Simulation summary

Formula & Symmetry & Method & Remark & Result \\
\hline
Ga2Hf2Mg & P4/mbm & r²SCAN & - & G-modulus 71.8 GPa; modulus of elasticity 177 GPa; Poisson's ratio (μ) 0.24; density 9.27 g/cm³; modulus of hydrostatic compression 112 GPa; universal anisotropy index A^U 1.9 \\
SnCu4Sr2Sb3 & P-4m2 & r²SCAN & - & λ at the reflectance dip 630 nm; reflectivity at the dip wavelength 33 % \\
CaSb6S8I4 & P-1 & r2SCAN+rVV10 & - & formation energy -0.58 eV per atom \\
MgPd4Sb & C2/m & r²SCAN & - & n(Pd 4d) per atom summed over filled states 9.5; band center ε_4d − E_F of occupied Pd states -2.81 eV; n(Sb 5s) per atom summed over filled states 1.6; band center ε_5s − E_F of occupied Sb states -10.17 eV; n(Sb 5p) per atom summed over filled states 3.4; band center ε_5p − E_F of occupied Sb states -4.48 eV \\
Al3Cu3ZrSc2 & Amm2 & r²SCAN & metallic, and in good metals electrons carry most of the heat & Pugh's ductility index (B/G) 2.00; v_l 6.13 km s⁻¹; S-wave velocity V_S 3.35 km s⁻¹; average elastic wave velocity v_m 3.74 km s⁻¹; characteristic Debye temperature Θ 437 K; glass limit of κ_lat 1.1 W/m·K \\
NiBaNaH3 & P6_3/mmc & r²SCAN & - & V_zz(H) 0.91 ×10²¹ V/m²; H quadrupolar asymmetry parameter η_Q 0.08; magnitude of the H quadrupole coupling constant 0.063 MHz; highest NQR transition frequency for H 0.049 MHz \\
Cu4Ni3Ge2 & P-62m & r²SCAN & - & K_0 172 GPa \\
Ga12FeSc4 & Im-3m & r²SCAN & - & Drude plasma frequency 3.95 eV; root-mean-square Fermi velocity 5.63 ×10⁵ m/s; product of electrical resistivity ρ and carrier mean free path λ 19.3 ×10⁻¹⁶ Ω m²; degree of transport spin polarisation -19 % \\
C16H20Cl2N4O4 & C2 & r2SCAN+rVV10 shifted to the HSE06 gap & - & static refractive index n(0) 1.76; high-frequency dielectric constant 3.09; optical constant n at 589 nm 1.80; long-wavelength refractive-index anisotropy 0.349; birefringence at 589 nm 0.405; Abbe no. 22 \\
Ta3Zr2Si4 & P2_1/c & r²SCAN & - & reflectance (λ = 450 nm) 46 %; reflectance (λ = 550 nm) 50 %; reflectance (λ = 633 nm) 53 %; reflectance (λ = 650 nm) 53 % \\
Al3Cu2FeTi3 & P-62m & r²SCAN & - & ρλ along the worst axis 21.9 ×10⁻¹⁶ Ω m² \\
IrMnZr & Imma & r²SCAN & - & G-modulus 96.4 GPa; modulus of elasticity 245 GPa; Poisson's ratio (μ) 0.27; density 11.5 g/cm³; modulus of hydrostatic compression 180 GPa; universal anisotropy index A^U 0.33 \\
ZnPt2MgSr & I-4m2 & r²SCAN & - & elastic stiffness C11 116 GPa; elastic stiffness C12 57.3 GPa; elastic stiffness C13 77.9 GPa; elastic stiffness C33 138 GPa; elastic stiffness C44 33.9 GPa; elastic stiffness C66 32.6 GPa \\
AlGa4RhY & P4/mmm & r²SCAN & - & K_0 98 GPa \\
MoSr3LiO6 & C2/c & r2SCAN+U & - & volume 13.8 Å3/atom \\
YNi & Cmcm & r²SCAN & - & n(Y 4d) per atom summed over filled states 2.1; band center ε_4d − E_F of occupied Y states -2.00 eV; n(Ni 3d) per atom summed over filled states 8.9; band center ε_3d − E_F of occupied Ni states -1.85 eV \\
Mg4CaSr3 & P4/mmm & r²SCAN & - & formation energy -0.05 eV per atom \\
Gd2CuPo2O14S2 & P-1 & r2SCAN+U & - & V_zz(Gd) -6.96 ×10²¹ V/m²; Gd quadrupolar asymmetry parameter η_Q 0.66; magnitude of the Gd quadrupole coupling constant 214 MHz; highest NQR transition frequency for Gd 114 MHz; V_zz(Cu) -14.7 ×10²¹ V/m²; Cu quadrupolar asymmetry parameter η_Q 0.06 \\
CaPd2P2 & I4/mmm & r²SCAN & - & bare Drude plasma energy 5.08 eV; minimum principal-axis bare plasma energy ħω_p,min 4.46 eV; ħω of the lowest plasmon 15.34 eV; solar energy absorption of an opaque layer 51 %; VLT (10 nm film) 36 %; width of the photon-energy range with hyperbolic dispersion 0.09 eV \\
VSbSe & C2/m & r2SCAN+rVV10 & - & average QTAIM atomic volume of V 11.0 Å³; average QTAIM atomic volume of Sb 31.5 Å³; average QTAIM atomic volume of Se 28.0 Å³ \\
In4Pt4Sc3 & Immm & r²SCAN & - & Bader partial charge averaged over Sc sites 1.65 e; Bader partial charge averaged over Pt sites -1.60 e; Bader partial charge averaged over In sites 0.37 e \\
Pd4ScLa2Sb3 & P-4m2 & r²SCAN & - & Bader partial charge averaged over La sites 1.56 e; Bader partial charge averaged over Sc sites 1.51 e; Bader partial charge averaged over Pd sites -0.89 e; Bader partial charge averaged over Sb sites -0.35 e \\
Ni3O4 & Cmmm & r2SCAN+U & - & b-axis hole effective mass 1.6 m_e; hole effective mass along the a axis 2.3 m_e; m_h* (∥ c) 2.5 m_e \\
Mo2Ni6Rh & C2/m & r²SCAN & - & ρλ along the worst axis 18.7 ×10⁻¹⁶ Ω m² \\